According to DD-RSH-CAM, Ni on Al's site in GaAlSb2 (P-4m2) (an ordered alloy) (remark: a further charge may be stable; this method missed its lab check) has a highest thermodynamically stable charge state of 0.00 e and a lowest stable defect charge state of -1 e. At the HSE06 level, indium on the hafnium site near the interface of a-HfO2 on a-In3GaZn2O8 (distance to interface 2 = 5.6 Å, in a-HfO2, O coordination number 6) (remark: one site in one model; involves a charge at which the stack's own anions bond to each other; this method missed its lab check; includes rebonding) shows a ΔQ (+1/-1) of 10.1 amu^½ Å. At the optB88-vdW//rev-vdW-DF2 level, the reaction CH2CNH* → CH2CN* + H* on Al/Cu-terminated η2-CuAl(001) (axes b < c < a) (remark: not checked against measurements) shows a ΔE of reaction with adsorbates at infinite separation of 0.32 eV. According to r2SCAN, N_i point defect near the interface of a-Al2O3 on a-InGaZn4O7 (located 1.7 Å inside the amorphous InGaZn4O7 layer from interface 1, coordinated by 1 Al + 2 O at charge +3 and by 1 O + 3 Zn at charge -1) (remark: one site in one model; one charge is only metastable; the glass itself may hold the carrier; the same calculation in HSE06 missed its lab check) has an ε(0/-1) − E_VBM, a-InGaZn4O7 of 1.83 eV. According to r2SCAN ΔSCF on r2SCAN+rVV10 geometries, a Cl atom (in Cl3Ti; bonded to Ti; one of 2 alike) of reacted TiCl4 (split into Cl3Ti (on F, O and Zn) and Cl (on Zn)) on wurtzite ZnO(10-10) bearing 11.9 F per nm² after fluorination (adsorbate coverage of 0.75 per nm²) (remark: its lab check passed, but had no case like this; the surface is metastable, as it has a lower form; other products may be lower) has a Cl 2p3/2 core-level binding energy (CLBE, from the surface's pre-adsorption vacuum level, aligned to one measured peak) of 205.42 eV. At the PBEsol + non-self-consistent spin-orbit coupling on rescaled r2SCAN geometries level, OsAl (Pm-3m) (remark: not checked against measurements) shows a ballistic conductance per cross-sectional area of the bulk crystal for [10-1] transport at 300 K of 1.25 ×10¹⁵ S/m². According to harmonic transition-state theory on rev-vdW-DF2, the reaction Ru(C6H6)(chd)* + O* → Ru(cyclo[CH2CHCHCHCHCH])(C6H6)* + OH* on Ru(0001) (chd: 1,3-cyclohexadiene) (remark: this method missed its lab check on barriers; an adsorbate's ring lies on the surface, and has nearly left its metal) has a lg(k_rev/s⁻¹) at 300 °C, site-normalised, unit coverages of -20.3. According to PBEsol, manganese at the coincidence-lattice interface of molybdenum (110) with the (0001) face of β-phase Si3N4 (1 solute per 1.05 nm², 15:2 surface unit cell match, twist angle 19.5°, Si3N4 strain 3.6% and 1.5%) (remark: the same calculation in r2SCAN missed its lab check; an idealized interface, with no sites tried inside the Si3N4; the fracture surfaces are metastable; the parted face has a broken bond, near which the guest sits; includes a transfer of charge that parted faces wouldn't have) has a Δ(2γ_int) per solute atom in the Rice-Wang model, solute on the Si3N4 fracture surface (negative = embrittling) of -1.29 eV. At the transition-state theory on HSE06//r2SCAN+rVV10 with r2SCAN+rVV10's prefactor level, isolated Na_ad on Cl:Si(100)-(2×1) (one Si–Cl bond per dimer atom) (remark: the same calculation in r2SCAN+rVV10 missed its lab check on barriers; may depend on the cell and k-mesh) shows a surface-diffusion hop rate per path, lowest-barrier direction, 25 °C of 570 s⁻¹, a surface-diffusion hop rate per path, lowest-barrier direction, 100 °C of 46000 s⁻¹, a surface-diffusion hop rate per path, lowest-barrier direction, 250 °C of 6.8e+06 s⁻¹ and a surface-diffusion hop rate per path, lowest-barrier direction, 400 °C of 1.1e+08 s⁻¹. At the one-shot HSE06 on r2SCAN+rVV10 orbitals and geometries level, a free-standing (101) film of 6 cation layers cut from rutile (P42/mnm) GeO2 (2×1 cell, with 5 HF taken up on each face per 46 Å² cell) (remark: not checked against measurements; some molecules are loosely bound and turn easily; sensitive to the arrangement of H; the k-mesh can miss a band edge) shows an electron affinity from the bulk band edge for the surface with the higher vacuum level of 5.34 eV and an electron affinity χ of the lower-E_vac face, referenced to the bulk conduction band minimum of 4.82 eV. At the HSE06 level, interstitial oxygen near the Al2O3/Si(001) heterointerface (1.9 Å from interface 2 into the Si, lower (001) Si face in contact with Al2O3, 2×Si bonds for Q = 0, 2×Si bonds for Q = -2) (remark: one site in one model; includes a wider rearrangement of the stack; its rebonding leaves an atom further out short of a bond; not converged with the cell's size; its depth differs with its charge; this method missed its lab check) shows a spacing of the (q/q−1) and (q+1/q) charge transition levels, U_eff = ε(q/q−1) − ε(q+1/q), at q = -1 of -0.17 eV. According to r2SCAN+rVV10//rev-vdW-DF2, OC(O)CCO adsorbed on Ir(100) (remark: the same calculation in rev-vdW-DF2 missed its lab check) has a ΔEf (vs. H2O(g), CH4(g), H2(g)) of 4.96 eV. According to DD-PBE0 on HSE06 geometries, O-site N adjacent to Mg-site Na (N_O–Na_Mg) in B1 magnesium monoxide (charge -1, spin 1/2, about C4v symmetry, nucleus: Na with 5 O at 2.19 to 2.22 Å and 1 N at 2.21 Å, part of the defect, 2.21 Å from the atom with the most spin) has a ²³Na nuclear quadrupole coupling constant of 1.77 MHz and a net spin within the atom's Voronoi cell of 0.035 electrons. According to r2SCAN, an O atom (bonded to 2 In and 2 Zn; 3.82 Å from the defect) at two interstitial H from a split H2 (charge 0; as one H on metal and a hydroxyl; the metals nearest to either H are In at 1.8 Å, Zn at 2.3 Å, In at 2.6 Å, In at 2.8 Å and In at 3.2 Å) in amorphous In-Zn oxide (In:Zn = 5:1) (remark: such values missed their lab check; a learned potential made the glass) has a ¹⁷O C_Q of 1.56 MHz and an EFG asymmetry parameter η of 0.82. According to PBEsol on rescaled r2SCAN geometries, a free-standing 0.44 nm diameter [001] nanowire of Al3Hf (I4/mmm) (D022 structure, 8 atoms per repeat, as Al6Hf2, 300 K, current along the wire) (remark: not checked against measurements; partly reconstructed from the ideal cut; very sensitive to the Fermi level) has a G_ball (ΔEF = -0.2 eV) of 2.25 G₀, a G_ball (ΔEF = -0.1 eV) of 1.78 G₀, a G_ball (ΔEF = +0.1 eV) of 1.03 G₀ and a G_ball (ΔEF = +0.2 eV) of 1.34 G₀. According to r2SCAN, an O atom (bonded to 4 Zn; 3.19 Å from the defect) at interstitial H (charge +1; as a hydroxyl; nearest metals Ga at 2.4 Å, Zn at 2.6 Å, Zn at 2.6 Å, Ga at 2.8 Å and Zn at 3.1 Å) in amorphous In-Ga-Zn oxide (In:Ga:Zn = 1:3:6) (remark: such values missed their lab check; a learned potential made the glass; the sign means little, as η is near 1) has a ¹⁷O C_Q of -1.82 MHz and an EFG asymmetry parameter η of 0.91. At the r2SCAN+rVV10 level, monoclinic ZrO2 (P21/c) alloyed with Sr and Nb at 6.25% and 12.5% of the metal sites, respectively (no applied stress, one SQS realization with cell contents Zr26Nb4Sr2O64) shows a monoclinic angle of 98.9 degrees and a volume per cation site of 35.18 Å3. At the r2SCAN level, an O atom (bonded to 3 Ga; 3.24 Å from the defect) at an O vacancy with one H 2.1 Å away (charge -1; as H on metal; the missing O was bonded to 3 Ga; the metals nearest to the vacant site are Ga at 1.5 Å, Ga at 1.6 Å, Ga at 2.1 Å, Ga at 3.2 Å and Zn at 3.3 Å) in amorphous Ga-Zn oxide (Ga:Zn = 5:1) (remark: not checked against measurements; a learned potential made the glass; metals trap two of the electrons; without the cell's charged background, about 0.2 eV higher per unit of positive charge; with the core hole its sign may differ) shows an initial-state O 1s core-level binding energy shift relative to the O average in the defect-free film of 0.41 eV and an initial-state O 1s core-level binding energy shift relative to the same atom in the defect-free structure of -0.33 eV. At the r2SCAN level, O-site C adjacent to Hf-site Sc (C_O–Sc_Hf) in ordered Hf0.5Zr0.5O2 (Pc) (polar orthorhombic phase, Hf and Zr in alternate (001) planes, charge +1, at a 3-fold site of O, C1 symmetry, atom: the defect's C, with 2 O, 1 Zr, 1 Sc and 1 Hf as neighbours) (remark: the structure may be metastable in r2SCAN; the ground state's spin is unsure) shows a largest principal self-force constant with all other atoms frozen of 28.3 eV/Å², an on-site force constant along the intermediate principal axis (all other atoms fixed) of 19.6 eV/Å² and a self-force constant along the softest principal axis with the rest of the lattice frozen of 8.09 eV/Å². According to r2SCAN, B occupying Si sites at the coincidence-lattice interface of tetragonal WSi2(110) against Ti-terminated TiN(111) (substituting on the most open Si site, one solute atom per 0.71 nm², matched at 4:9 surface cells, rotated by 0.2°, TiN strained by 1.2% and 0.4%) (remark: not checked against measurements; an idealized interface, with no sites tried inside the TiN) has a ΔE_seg from a substitutional site in bulk WSi2 (negative = attractive) of -0.04 eV. At the LC-ωPBE-D3(BJ)/SMD//B3LYP-D4 level, the Si(OH)3-Ge(GeH3)3 + CH3C(O)OOH reaction in water (Si-Ge bond oxidation, cluster model of SiGe) (3 additional explicit water molecules, 1 M etchant, stepwise oxidation) (remark: this method missed its lab check; in ωB97M-V/SMD it lies below a neighboring minimum, so is no barrier from that side) shows a Gibbs free energy change from the isolated reactants to the second transition state (hydrogen transfer) at 25 °C of 59.3 kJ/mol. According to optB88-vdW//rev-vdW-DF2, rhodium (100) substrate carrying an adsorbed layer of atomic boron (A = 1.16 nm²) has an integral formation energy per adsorbate at 0.9 nm⁻², BH3(g)/H2(g) references of -2.10 eV, an integral formation energy per adsorbate at 2.6 nm⁻², BH3(g)/H2(g) references of -2.09 eV, an integral formation energy per adsorbate at 5.2 nm⁻², BH3(g)/H2(g) references of -1.98 eV and an integral formation energy per adsorbate at 7.7 nm⁻², BH3(g)/H2(g) references of -1.87 eV. At the r2SCAN+rVV10 level, a single Ag adatom on monolayer h-BN under 3% of biaxial tension shows a shortest interatomic distance to B at the top of the lowest hopping barrier of 2.70 Å, an adatom z coordinate at the saddle point of the easiest hop, with the clean surface's topmost atom at z = 0 of 2.68 Å, a QTAIM (Bader) charge at the saddle point of the lowest-barrier hop of 0.01 e and an unsigned Hirshfeld spin moment of the adatom in the transition state for the easiest hop of 0.84 μB. According to rev-vdW-DF2 on r2SCAN+rVV10 geometries, the reaction Si-O + HCl → Si-Cl + H-O of one molecule with one Si-O bond in amorphous-phase Si4O5N2 (attack at the Si of one SiO3N1 unit, 1.64 Å bond taken as typical, leaving O shared by 2 Si with a bridging angle of 117°) (remark: not checked against measurements; a learned potential made the glass) has a reactant complex energy with respect to the isolated molecule and the empty glass of 0.99 eV. According to HSE06, an O vacancy with added 2 H near the interface of amorphous SiO2 on amorphous InGaZnO4 (model 2) (a-SiO2 side of interface 2, d = 5.7 Å) (remark: one site in one model; includes a wider rearrangement of the stack; not checked against measurements) has a passivation energy gain relative to 2 free H atoms (positive = bound), for charge +2 both with and without the added atoms of 2.79 eV and a total detachment energy of 2 H to free atoms, Fermi level at the conduction band edge of amorphous InGaZnO4 of 5.05 eV. At the HSE06 (relaxed in HSE06) level, missing oxygen atom in amorphous In-Sc oxide with an In-to-Sc atomic ratio of 5:1 (average over sites, Fermi energy at the conduction band bottom, with respect to ½O2) (remark: a learned potential made the glass; not checked against measurements) shows a formation energy in charge state +2 of 2.76 eV. At the rev-vdW-DF2 level, the surface reaction cyclo[C(CH2CH3)(SiH)CHCHCHCH](ads) → cyclo[C(CH2CH3)(Si)CHCHCHCH](ads) + H(ads) on CoSi2(110) with mixed Co/Si termination (remark: this method missed its lab check) shows a transition-state energy relative to the adsorbed reactant of 0.54 eV. At the HSE06 level, O_i point defect near the interface of a-Al2O3 on a-InGaZnO4 (1.5 Å into the amorphous InGaZnO4 from interface 2, bonded to 1 Al + 1 O at charge 0, bonded to 1 Al + 2 In at charge -2, Fermi level at the VBM of amorphous InGaZnO4, against O2 molecules) (remark: one site in one model; not converged with the cell's size; not checked against measurements) shows a defect formation energy in charge state -1 of 2.93 eV. At the HSE06 level, Na at an interstitial site (Na_i) in orthorhombic antimony(III) selenide (remark: this charge state isn't settled) shows a nearest-neighbor Na-Se distance (charge state -1) of 2.74 Å. According to RPBE//rev-vdW-DF2, the dissociation of adsorbed Ta(CH3O)4(NH3) to adsorbed Ta(CH3O)3(NH3) and CH3O on N-terminated ε-TaN(10-11) (remark: this method puts whole depositions too far uphill) has a ΔE of reaction with adsorbates at infinite separation of -0.23 eV. According to r2SCAN, a free-standing [111] NW (diameter 0.43 nm) of TaC (tantalum(IV) carbide) (Fm-3m) (10 atoms per unit cell, composition Ta5C5) (remark: not checked against measurements; partly reconstructed from the ideal cut; magnetic here, unlike the bulk, perhaps spuriously) has a formation energy per atom relative to the parent bulk crystal at 0 K of 2.319 eV/atom and an excess energy per unit nominal surface area at 0 K of 3.57 J m⁻². According to HSE06 ΔSCF on r2SCAN+rVV10 geometries, an O atom (in C2CoNO3; bonded to N) of the adsorbed product of the step Co(CO)3(NO) → Co(CO)2(NO)* + CO on (0001) face of beta-Si3N4 bearing 6.0 NH2 and 6.0 NH species per square nanometre (adsorbate coverage of 0.67 per nm²) (remark: not checked against measurements; the product may have lower forms; less sure, as electrons probably drifted into a level that the hole pulls down) has an O 1s binding energy shift relative to O bonded to N in gas-phase Co(CO)3(NO) of -3.18 eV.